When the point defect Cd_{Li} in Zn3LiSbO6 (R-3c) (on 1 of 4 sublattice sites) is calculated with PET-OMat-S (machine-learned potential), the energy of substitution is 3.3 eV.
We ran PBEsol on the point defect Sn_{In} in ordered In0.5GaAl0.5O3 (R3) (on 1 of 4 sublattice sites) and found that its energy of substitution is 1.4 eV.
When Cu substituting for Mg (11-fold site) in Mg3Au (P63/mmc) (under -0.8% of biaxial strain in the (0001) plane, 1 in 24) is calculated with PBE, the energy of substitution is 0.0 eV.
When the point defect C_{P} in In3PAs2 (P3m1) (on 1 of 4 sublattice sites) is calculated with PBEsol, the energy of substitution is 3.3 eV.